Computed values

At the optB88-vdW level, a two-dimensional (2D) nanosheet of TaWS4 (in-plane strain: +3.6%, biaxial) shows a calculated band-gap energy of 0.0 eV.